Compound, Symmetry, Functional, Result
Mg2CdP2, P-3m1, r2SCAN+rVV10, V/N 20.0 Å^3/atom
tetragonal Li2MnFeO4, "I-4m2, #119", DFT (r2SCAN), "largest site-resolved magnetic moment 3.79 Bohr magnetons; magnetic polarization J 0.00 T; absolute DOS spin polarization at EF 0.0 %; lowest energy among non-FM spin configurations, referenced to FM -107 meV per magnetic atom"